Calculated properties

## fluorinated MgO(111), with 13.1 bridging F per nm², surface F atom (bonded to 3 Mg, and to Al of the adsorbate; 0.2 Å above the adsorbate-free surface's top heavy atom) beside intact adsorbed AlCl3, coverage 1.09 per nm²
HSE06 ΔSCF on r²SCAN+rVV10 geometries results
remark: its lab check passed, but had no case like this
F 1s binding energy (referenced to the vacuum level of the adsorbate-free surface, calibrated to one measured line): 692.98 eV

## bare TiN(100), F atom (bonded to Si, and to Ti of the surface; one of 4 alike) of intact adsorbed SiF4, coverage 0.86 per nm²
RPBE ΔSCF on r²SCAN+rVV10 geometries results
remark: its lab check passed, but had no case like this
BE(F 1s) relative to the Fermi edge with single-line experimental calibration: 686.87 eV

## Si(100)-2×1 surface saturated with H–Si–Si–OH dimers, all oriented the same way within a row, F atom (in C4F5; bonded to C; F-C 1.32 Å; one of 4 alike) of reacted hexafluorobutadiene (split into C4F5 (on Si) and F (on Si)), coverage 0.85 per nm²
r²SCAN ΔSCF on r²SCAN+rVV10 geometries results
remark: its lab check passed, but had no case like this; other products may be lower
F 1s binding energy (referenced to the vacuum level of the adsorbate-free surface, calibrated to one measured line): 692.97 eV

## α-cristobalite SiO2(101) with 4.9 Q³ silanols/nm², F atom (in F4HOW; bonded to W; one of 4 alike) of the adsorbed product of the step O-WF5* + H2O → O-WF4(OH)* + HF (earlier: WF6 binds at O-H and loses F as HF), coverage 0.61 per nm²
r²SCAN ΔSCF on r²SCAN+rVV10 geometries results
remark: its lab check passed, but had no case like this; the product may have lower forms; less sure, as electrons probably drifted into a level that the hole pulls down
F 1s binding energy (referenced to the vacuum level of the adsorbate-free surface, calibrated to one measured line): 691.31 eV

## bare α-Al2O3(0001), F atom (bonded to Al of the surface; F-surface Al 1.66 Å) of reacted MoF6 (split into F4Mo (on Al and O) and 2 × F (on Al)), coverage 0.73 per nm²
HSE06 ΔSCF on r²SCAN+rVV10 geometries results
remark: its lab check passed, but had no case like this; other products may be lower
F 1s binding energy (referenced to the vacuum level of the adsorbate-free surface, calibrated to one measured line): 688.79 eV

## adsorbate-free Ir (111) facet, F atom (in F4W; bonded to W; one of 4 alike) of the adsorbed product of the step WF5* → WF4* + F* (earlier: WF6 dissociates at its bond to F), coverage 0.98 per nm²
RPBE ΔSCF on r²SCAN+rVV10 geometries results
remark: its lab check passed, but had no case like this; the product may have lower forms
BE(F 1s) relative to the Fermi edge with single-line experimental calibration: 684.20 eV

## amorphous HfO2 with 6.7 OH per nm², F atom (bonded to C; one of 3 alike) of intact adsorbed CF3COOH, coverage 0.84 per nm²
PBEsol ΔSCF on r²SCAN+rVV10 geometries results
remark: its lab check passed, but had no case like this; one small patch, and a learned potential made the glass; at best metastable, as a reacted form is lower; a bond of the surface opens
F 1s binding energy (referenced to the vacuum level of the adsorbate-free surface, calibrated to one measured line): 692.50 eV

## clean C54 TiSi2(001) surface, F atom (bonded to Ti of the surface; one of 2 alike) of reacted MoF6 (split into F4Mo (on Si and Ti) and 2 × F (on Ti)), coverage 0.64 per nm²
r²SCAN ΔSCF on r²SCAN+rVV10 geometries results
remark: its lab check passed, but had no case like this; the thin slab distorts; the surface is metastable, as it has a lower form; other products may be lower
BE(F 1s) relative to the Fermi edge with single-line experimental calibration: 683.60 eV

## adsorbate-free Mo (110) facet, F atom (in F3Si; bonded to Si) of reacted SiF4 (split into F3Si (on Mo) and F (on Mo)), coverage 0.89 per nm²
PBEsol ΔSCF on r²SCAN+rVV10 geometries results
remark: its lab check passed, but had no case like this; other products may be lower
BE(F 1s) relative to the Fermi edge with single-line experimental calibration: 685.87 eV

## adsorbate-free W (110) facet, F atom (bonded to 2 W of the surface) of adsorbed atomic F, coverage 0.88 per nm²
RPBE ΔSCF on r²SCAN+rVV10 geometries results
remark: its lab check passed, but had no case like this
BE(F 1s) relative to the Fermi edge with single-line experimental calibration: 684.26 eV

## clean β-Ga2O3(010) surface, F atom (in C5HF6O2; bonded to C; F-C 1.33 Å; one of 3 alike) of reacted hexafluoroacetylacetone (enol) (split into C5HF6O2 (on Ga and O) and H (on O)), coverage 0.73 per nm²
HSE06 ΔSCF on r²SCAN+rVV10 geometries results
remark: its lab check passed, but had no case like this; the surface is metastable, as it has a lower form; other products may be lower
F 1s binding energy (referenced to the vacuum level of the adsorbate-free surface, calibrated to one measured line): 694.31 eV

## SiO2 on Si(001), added F atom (bonded to 1 Si at 1.59 Å; at the interface) at a Si dangling bond (backed by two Si and one O) with added F (charge 0; 0.7 Å into the Si from the interface) in a stack
HSE06 ΔSCF results
remark: atoms' shifts narrowly missed their lab check; one small model of the interface
F 1s BE (vs. Si VBM, calibrated to one measured peak): 685.25 eV

## gaseous bromine trifluoride (BrF3), F atom (bonded to Br; F-Br 1.74 Å), isolated molecule
PBEsol ΔSCF on r²SCAN+rVV10 geometries results
F 1s photoelectron peak position on a vacuum-referenced binding-energy scale calibrated with one experimental line: 693.80 eV
F 1s core-level shift (CLS) from the line of F bound to H in gas-phase HF: -0.51 eV

## Ru(0001), with a quarter layer of O in hcp hollows (2×2), F atom (bonded to Mo; one of 3 alike) of intact adsorbed MoF6, coverage 0.99 per nm²
r²SCAN ΔSCF on r²SCAN+rVV10 geometries results
remark: its lab check passed, but had no case like this; partly dissociated, with a bond stretched by over 18%
BE(F 1s) relative to the Fermi edge with single-line experimental calibration: 683.20 eV

## bare RuAl(110) surface, F atom (bonded to Al and Ru of the surface) of reacted SiF4 (split into F3Si (on Ru) and F (on Al and Ru)), coverage 1.00 per nm²
RPBE ΔSCF on r²SCAN+rVV10 geometries results
remark: its lab check passed, but had no case like this; other products may be lower
BE(F 1s) relative to the Fermi edge with single-line experimental calibration: 684.18 eV

## amorphous InGaZnO4 surface with OH at an areal density of 6.9 nm⁻², F atom (in C5HF6O2; bonded to C; one of 6 alike) of reacted hexafluoroacetylacetone (enol) (split into C5HF6O2 (on Ga) and H (on O)), coverage 0.86 per nm²
PBEsol ΔSCF on r²SCAN+rVV10 geometries results
remark: its lab check passed, but had no case like this; one small patch, and a learned potential made the glass; the surface is metastable, as it has a lower form; other products may be lower
F 1s binding energy (referenced to the vacuum level of the adsorbate-free surface, calibrated to one measured line): 693.35 eV